DFT results

Task: estimate the r²SCAN result for Ni$_8$GeSi$_7$ (P$\bar{1}$) (remark: +1.04 eV on another face).
Answer: r2SCAN adsorption energy difference (COOH minus HCOO) 1.252 eV